* CdZnTe2 [P-4m2], on the lattice of HgZnTe2: PBEsol mean nearest-neighbour distance 2.691 Å, average Cd-site bond length (4 nearest neighbors) 2.801 Å
* ReC2 [P6_3/mmc, hexagonal], keeping the ReB2 lattice: PBEsol mean nearest-neighbour distance 1.966 Å, average C-site bond length (3 nearest neighbors) 1.830 Å